Task: estimate the HSE06 result for an O atom (bonded to 1 Si at 1.69 Å and 2 Hf at 2.14 to 2.19 Å; 2.7 Å from the defect's centre; 0.1 Å into the monoclinic HfO2 from the interface) at an O vacancy with added N (charge -1; 0.3 Å into the monoclinic HfO2 from the interface) in a stack of m-phase HfO$_{2}$(001) on an amorphous SiO$_{2}$ layer (remark: one small model of the interface).
Answer: q_O (IAO, ground state) -0.85 e

Q: What does HSE06 give for an O atom (bonded to 4 Al at 1.88 to 2.02 Å; 4.5 Å from the defect's centre; 2.8 Å into the amorphous Al2O3 from the interface at the Si face (0001) of 4H-SiC) at interstitial H (charge +1; 1.2 Å into the amorphous Al2O3 from the interface at the Si face (0001) of 4H-SiC) in a stack of Al$_{2}$O$_{3}$/4H-SiC(0001) interface (remark: one small model of the interface)?
A: The q_O (IAO, ground state) is -0.85 e.

Q: What does HSE06 give for an O atom (bonded to 1 Ga at 1.80 Å, 1 Hf at 1.98 Å and 1 In at 2.23 Å; 2.2 Å from the defect's centre; 0.8 Å into the amorphous InGaZnO4 from the interface) at an O vacancy (charge +2; 0.9 Å into the amorphous InGaZnO4 from the interface) in a stack of amorphous HfO2 on amorphous InGaZnO4 (remark: one small model of the interface; includes a wider rearrangement of the stack)?
A: The q_O (IAO, ground state) is -0.75 e.

Task: estimate the HSE06 result for an O atom (bonded to 1 Si at 1.70 Å and 2 Al at 1.78 to 1.86 Å; 4.0 Å from the defect's centre; 0.6 Å into the amorphous Al2O3 from the interface) at an O vacancy with added 2 H (charge +4; 2.4 Å into the amorphous Al2O3 from the interface) in a stack of amorphous Al2O3 on amorphous SiO2 (remark: one small model of the interface; includes a wider rearrangement of the stack; an unsure alignment; atoms move off their sites; the passivant doesn't stay bonded at the defect).
Answer: q_O (IAO, ground state) -0.89 e

Q: What does HSE06 give for an added O atom (bonded to 2 Si at 1.60 to 1.61 Å with an angle of 160°; 2.2 Å into the amorphous SiO2 from the interface) at a Si dangling bond (backed by two O and one Si) with added O (charge -1; 1.8 Å into the amorphous SiO2 from the interface) in a stack of SiO$_{2}$/Si(110) (remark: one small model of the interface)?
A: The q_O (IAO, ground state) is -0.92 e.